r²SCAN+rVV10 run on Hf5Ba11S23 (space group P-1), face: (1 -1 0) finished: area-weighted mean surface energy from the Wulff construction = 0.39 J m-2, fraction of the Wulff shape covered by the predominant {hkl} family = 59 %, elongation of the equilibrium crystal shape = 1.03
r²SCAN run on LaB3O6 (space group C2/c) finished: area-weighted mean surface energy from the Wulff construction = 0.68 J m-2, fraction of the Wulff shape covered by the predominant {hkl} family = 31 %, flatness of the Wulff construction = 1.22, elongation of the equilibrium crystal shape = 1.74, equilibrium morphology sphericity = 0.83, formation energy of a 5 nm nanoparticle = -2.914 eV atom⁻¹
r²SCAN run on RbSi2P3 (space group C2/c) finished: area-weighted mean surface energy from the Wulff construction = 0.45 J m-2, fraction of the Wulff shape covered by the predominant {hkl} family = 48 %, flatness of the Wulff construction = 1.89, elongation of the equilibrium crystal shape = 1.05, equilibrium morphology sphericity = 0.81, formation energy of a 5 nm nanoparticle = -0.348 eV atom⁻¹
r²SCAN run on Ir3Os7La10Si10 (space group P-4m2) finished: area-weighted mean surface energy from the Wulff construction = 0.83 J m-2, fraction of the Wulff shape covered by the predominant {hkl} family = 60 %, flatness of the Wulff construction = 3.08, elongation of the equilibrium crystal shape = 1, equilibrium morphology sphericity = 0.74, formation energy of a 5 nm nanoparticle = -0.628 eV atom⁻¹